DFT results

- Ir8Zn4GaSi3 in I4/mmm, interstitial H: r2SCAN binding energy for single-H insertion -1.47 eV, lattice volume expansion due to a single hydrogen interstitial 4.7 Å³, total magnetic moment of the cell with one extra H atom relative to the pristine cell 0.00 μ_B
- Ta₂Sc₆C₇ in #225, hydrogen at an interstitial site: r2SCAN binding energy for single-H insertion 1.54 eV, lattice volume expansion due to a single hydrogen interstitial -0.7 Å³, total magnetic moment of the cell with one extra H atom relative to the pristine cell -1.05 μ_B
- beta-Mg₂₄Y₅, hydrogen at an interstitial site: r2SCAN (remark: in a cell of 29 atoms) binding energy for single-H insertion 0.55 eV, lattice volume expansion due to a single hydrogen interstitial 1.3 Å³
- Co₁₂K₃Ge₂As₃₄ in #12, hydrogen at an interstitial site: r2SCAN binding energy for single-H insertion -0.98 eV, lattice volume expansion due to a single hydrogen interstitial 6.1 Å³, total magnetic moment of the cell with one extra H atom relative to the pristine cell 1.28 μ_B
- Bi₃In₂Ba₂ in #12, hydrogen at an interstitial site: r2SCAN+rVV10 (remark: in a cell of 14 atoms) binding energy for single-H insertion -0.24 eV, lattice volume expansion due to a single hydrogen interstitial -10.6 Å³
- GaPt₂Ge₃ in #224, hydrogen at an interstitial site: r2SCAN binding energy for single-H insertion -1.09 eV, lattice volume expansion due to a single hydrogen interstitial 7.4 Å³, total magnetic moment of the cell with one extra H atom relative to the pristine cell 0.00 μ_B
- Tc₂WSi in #225, hydrogen at an interstitial site: r2SCAN binding energy for single-H insertion -1.18 eV, lattice volume expansion due to a single hydrogen interstitial 3.0 Å³
- BaBi4Te4 in P-3m1, interstitial H: r2SCAN+rVV10 (remark: in a cell of 27 atoms, may include the filling of a band) binding energy for single-H insertion -0.50 eV
- Ba₅P₉ in #43, hydrogen at an interstitial site: r2SCAN+rVV10 binding energy for single-H insertion -0.17 eV, lattice volume expansion due to a single hydrogen interstitial 7.3 Å³, total magnetic moment of the cell with one extra H atom relative to the pristine cell 0.00 μ_B
- PtCuAl4 in P4/mmm, interstitial H: r2SCAN binding energy for single-H insertion -0.51 eV, lattice volume expansion due to a single hydrogen interstitial 1.9 Å³, total magnetic moment of the cell with one extra H atom relative to the pristine cell 0.00 μ_B
- RhRu₃Si₄ in #229, hydrogen at an interstitial site: r2SCAN binding energy for single-H insertion -1.63 eV, lattice volume expansion due to a single hydrogen interstitial 4.1 Å³, total magnetic moment of the cell with one extra H atom relative to the pristine cell 0.00 μ_B
- double perovskite barium indium tantalate, hydrogen at an interstitial site: r2SCAN binding energy for single-H insertion -2.99 eV, lattice volume expansion due to a single hydrogen interstitial 6.7 Å³
- BeGa2GeAs4 in I-4, interstitial H: r2SCAN+rVV10 binding energy for single-H insertion -1.74 eV, lattice volume expansion due to a single hydrogen interstitial 11.4 Å³, total magnetic moment of the cell with one extra H atom relative to the pristine cell 0.00 μ_B
- Pt4Zn3Ge4 in R-3m, interstitial H: r2SCAN (remark: in a cell of 33 atoms) binding energy for single-H insertion -0.51 eV, lattice volume expansion due to a single hydrogen interstitial 2.6 Å³
- Sn₅InPt₃ in #15, hydrogen at an interstitial site: r2SCAN binding energy for single-H insertion -1.05 eV, lattice volume expansion due to a single hydrogen interstitial 9.4 Å³, total magnetic moment of the cell with one extra H atom relative to the pristine cell 0.00 μ_B
- Nb2Co3Rh3 in Im-3m, interstitial H: r2SCAN binding energy for single-H insertion 0.35 eV, lattice volume expansion due to a single hydrogen interstitial 0.5 Å³, total magnetic moment of the cell with one extra H atom relative to the pristine cell -1.22 μ_B, loss of net moment upon insertion of a single hydrogen atom 1.22 μ_B